{"formula": "ordered GaSe0.5S0.5", "sg": "R3m", "case": "2D slab, 1-layer slab", "xc": "r2SCAN+rVV10", "remark": "doubtful", "conduction band minimum below the vacuum level [eV]": 3.56}
{"formula": "Ta2O5 (010)", "sg": "Cmmm", "case": "thickness t = 6.5 Å", "xc": "PBE", "remark": "doubtful: it includes the strain energy of another functional's geometry", "surface energy γ [J m⁻²]": 0.67}
{"formula": "CoNiSi4 (101)", "sg": "P4/mmm", "case": "thickness t = 9.3 Å", "xc": "LDA", "work function [eV]": 5.14}
{"formula": "aurostibite (AuSb2)", "case": "Ge substitutional on Sb (Ge_Sb), 1 out of 16", "xc": "optB88-vdW", "density of states N(E) averaged over approximately E_F ± 0.4 eV [states/eV per atom]": 0.430}